Calculated properties

- La3TiBi5 (P63/mcm), r2SCAN structure: HSE (remark: without dispersion, so weakly bound layers or chains may lie too far apart) ballistic-limit conductance per cross-sectional area, current crossing the (0001) plane 0.293 ×10¹⁵ S/m², ballistic-limit conductance per cross-sectional area, current crossing the (10-10) plane 0.144 ×10¹⁵ S/m², ballistic-limit conductance per cross-sectional area, current crossing the (11-20) plane 0.145 ×10¹⁵ S/m², ballistic-limit conductance per cross-sectional area, current crossing the (10-11) plane 0.264 ×10¹⁵ S/m²
- Ge(100)-(2×1) with the dangling bond of each dimer atom saturated by H, gain peak (mostly the antisymmetric deformation of CH3 bonded to N) in the infrared difference spectrum (after less before, reacting groups only, field normal to the surface, 20 cm-1 line width) of the step Ge-H* + Hf(NEtMe)4 → Ge-Hf(NEtMe)3* + HNEtMe, A_cell = 1.3 nm²: r2SCAN+rVV10 (remark: not checked against measurements; this method's intensities are noisy on Si and Ge, and weak ones by twofold or more; the product may have lower forms) integrated absorption intensity A gained per cell, as for one IR line of equal height 8.0 km/mol